[r2SCAN+rVV10, with faces that a learned potential relaxed and DFT didn't] two-layer pseudowollastonite (CaSiO₃) (C2/c, no. 15): formation energy of a 5 nm nanoparticle from MLIP-relaxed slabs (no DFT relaxation) = -3.190 eV/atom
[r2SCAN+U, with faces that a learned potential relaxed and DFT didn't] β′-MoO₃: formation energy of a 5 nm nanoparticle from MLIP-relaxed slabs (no DFT relaxation) = -1.840 eV/atom
[r2SCAN+U, with faces that a learned potential relaxed and DFT didn't] beta'-Mo₉O₂₆: formation energy of a 5 nm nanoparticle from MLIP-relaxed slabs (no DFT relaxation) = -1.839 eV/atom
[r2SCAN+rVV10, with faces that a learned potential relaxed and DFT didn't] monoclinic Cd₂Pb₂As₃N (C2, no. 5), face: (1 0 0): formation energy of a 5 nm nanoparticle from MLIP-relaxed slabs (no DFT relaxation) = 0.266 eV/atom
[r2SCAN, with faces that a learned potential relaxed and DFT didn't] monoclinic Bi₅Ru₂O₁₂ (C2/m, no. 12), face: (0 0 1): formation energy of a 5 nm nanoparticle from MLIP-relaxed slabs (no DFT relaxation) = -1.160 eV/atom
[r2SCAN, with faces that a learned potential relaxed and DFT didn't] monoclinic HfO2 (P21/c): formation energy of a 5 nm nanoparticle from MLIP-relaxed slabs (no DFT relaxation) = -3.650 eV/atom
[r2SCAN+rVV10, with faces that a learned potential relaxed and DFT didn't] cubic La₄Ge₃ (I-43d, no. 220), face: (1 0 0): formation energy of a 5 nm nanoparticle from MLIP-relaxed slabs (no DFT relaxation) = -0.723 eV/atom
[r2SCAN, with faces that a learned potential relaxed and DFT didn't] monoclinic Bi₇O₅F₁₁ (C2, no. 5): formation energy of a 5 nm nanoparticle from MLIP-relaxed slabs (no DFT relaxation) = -2.133 eV/atom
[r2SCAN, with faces that a learned potential relaxed and DFT didn't] hexagonal AuCd₅ (P-62m, no. 189), face: (0 0 1): formation energy of a 5 nm nanoparticle from MLIP-relaxed slabs (no DFT relaxation) = 0.059 eV/atom
[r2SCAN+rVV10, with faces that a learned potential relaxed and DFT didn't] tetragonal CeCu₄Al₈ (I4/mmm, no. 139), face: (0 0 1): formation energy of a 5 nm nanoparticle from MLIP-relaxed slabs (no DFT relaxation) = -0.167 eV/atom
[r2SCAN, with faces that a learned potential relaxed and DFT didn't] cubic Ba₃SO₆ (Fm-3m, no. 225), face: (1 1 0): formation energy of a 5 nm nanoparticle from MLIP-relaxed slabs (no DFT relaxation) = -2.222 eV/atom
[r2SCAN, with faces that a learned potential relaxed and DFT didn't] MgGa2GeN4 (Pmn21): formation energy of a 5 nm nanoparticle from MLIP-relaxed slabs (no DFT relaxation) = -0.480 eV/atom
[r2SCAN, with faces that a learned potential relaxed and DFT didn't] Pm4HgSe3 (I4/mmm), face: (0 0 1): formation energy of a 5 nm nanoparticle from MLIP-relaxed slabs (no DFT relaxation) = -1.540 eV/atom
[r2SCAN, with faces that a learned potential relaxed and DFT didn't] hexagonal MgNi₃B₂ (P6₄22, no. 181): formation energy of a 5 nm nanoparticle from MLIP-relaxed slabs (no DFT relaxation) = -0.209 eV/atom
[r2SCAN, with faces that a learned potential relaxed and DFT didn't] orthorhombic TiCuIn (Cmcm, no. 63): formation energy of a 5 nm nanoparticle from MLIP-relaxed slabs (no DFT relaxation) = 0.046 eV/atom
[r2SCAN, with faces that a learned potential relaxed and DFT didn't] trigonal Y₂AgGa₃ (P3m1, no. 156): formation energy of a 5 nm nanoparticle from MLIP-relaxed slabs (no DFT relaxation) = -0.418 eV/atom
[r2SCAN, with faces that a learned potential relaxed and DFT didn't] Mn2Co5SiB2 (P4/mbm), face: (3 1 1): formation energy of a 5 nm nanoparticle from MLIP-relaxed slabs (no DFT relaxation) = -0.138 eV/atom
[r2SCAN, with faces that a learned potential relaxed and DFT didn't] orthorhombic ScPd₁₂B₆ (Cmc2₁, no. 36): formation energy of a 5 nm nanoparticle from MLIP-relaxed slabs (no DFT relaxation) = -0.078 eV/atom
[r2SCAN+rVV10, with faces that a learned potential relaxed and DFT didn't] orthorhombic Pr₂Cu₂Sn₃ (Cmcm, no. 63), face: (0 1 1): formation energy of a 5 nm nanoparticle from MLIP-relaxed slabs (no DFT relaxation) = -0.407 eV/atom
[r2SCAN, with faces that a learned potential relaxed and DFT didn't] orthorhombic ZnRuO₄ (Cmmm, no. 65): formation energy of a 5 nm nanoparticle from MLIP-relaxed slabs (no DFT relaxation) = -1.017 eV/atom
[r2SCAN, with faces that a learned potential relaxed and DFT didn't] tetragonal Fe₅Si₂B (I4/mcm, no. 140): formation energy of a 5 nm nanoparticle from MLIP-relaxed slabs (no DFT relaxation) = -0.025 eV/atom
[r2SCAN, with faces that a learned potential relaxed and DFT didn't] orthorhombic NiTi₂O₅ (Cmcm, no. 63): formation energy of a 5 nm nanoparticle from MLIP-relaxed slabs (no DFT relaxation) = -2.665 eV/atom
[r2SCAN+rVV10, with faces that a learned potential relaxed and DFT didn't] orthorhombic ScGeSi (Cmcm, no. 63): formation energy of a 5 nm nanoparticle from MLIP-relaxed slabs (no DFT relaxation) = -0.391 eV/atom
[r2SCAN, with faces that a learned potential relaxed and DFT didn't] Ti3Ta3N (Fd-3m): formation energy of a 5 nm nanoparticle from MLIP-relaxed slabs (no DFT relaxation) = -0.071 eV/atom
[r2SCAN+rVV10, with faces that a learned potential relaxed and DFT didn't] Hf3SnO8 (P2): formation energy of a 5 nm nanoparticle from MLIP-relaxed slabs (no DFT relaxation) = -3.179 eV/atom
[r2SCAN+U, with faces that a learned potential relaxed and DFT didn't] rhombohedral CrF₃ (R-3c, no. 167): formation energy of a 5 nm nanoparticle from MLIP-relaxed slabs (no DFT relaxation) = -2.936 eV/atom
[r2SCAN, with faces that a learned potential relaxed and DFT didn't] orthorhombic Zn₂TaN₃ (Cmc2₁, no. 36): formation energy of a 5 nm nanoparticle from MLIP-relaxed slabs (no DFT relaxation) = -0.512 eV/atom
[r2SCAN, with faces that a learned potential relaxed and DFT didn't] cubic MgZr₃Tc₂ (Fd-3m, no. 227): formation energy of a 5 nm nanoparticle from MLIP-relaxed slabs (no DFT relaxation) = 0.211 eV/atom
[r2SCAN+rVV10, with faces that a learned potential relaxed and DFT didn't] tetragonal Cs₃CoBr₅ (I4/mcm, no. 140): formation energy of a 5 nm nanoparticle from MLIP-relaxed slabs (no DFT relaxation) = -1.561 eV/atom
[r2SCAN+U, with faces that a learned potential relaxed and DFT didn't] orthorhombic Ni₃(AsO₄)₂ (Cmce, no. 64): formation energy of a 5 nm nanoparticle from MLIP-relaxed slabs (no DFT relaxation) = -1.307 eV/atom
[r2SCAN, with faces that a learned potential relaxed and DFT didn't] tetragonal Nb₃Si (I-4, no. 82): formation energy of a 5 nm nanoparticle from MLIP-relaxed slabs (no DFT relaxation) = -0.087 eV/atom
[r2SCAN, with faces that a learned potential relaxed and DFT didn't] ZnWO4 (P2/c): formation energy of a 5 nm nanoparticle from MLIP-relaxed slabs (no DFT relaxation) = -2.065 eV/atom